Simulation summary

compound & space group & theory & result \\
\hline
Mn3Ni2Si & Fd-3m & r2SCAN meta-GGA & avg. Bader charge (Mn) 0.47 e; avg. Bader charge (Ni) -0.76 e; avg. Bader charge (Si) 0.12 e \\
Sr2Pd2In & C2/c & r2SCAN meta-GGA & avg. Bader charge (Sr) 1.32 e; avg. Bader charge (Pd) -1.13 e; avg. Bader charge (In) -0.37 e \\
TiCrAlC & P6$_{3}$mc, no. 186 & r2SCAN meta-GGA & avg. Bader charge (Ti) 1.40 e; avg. Bader charge (Cr) 0.68 e; avg. Bader charge (Al) -0.31 e; avg. Bader charge (C) -1.77 e \\
CaCo2Ga & Pmma & r2SCAN meta-GGA & avg. Bader charge (Ca) 1.33 e; avg. Bader charge (Co) -0.32 e; avg. Bader charge (Ga) -0.70 e \\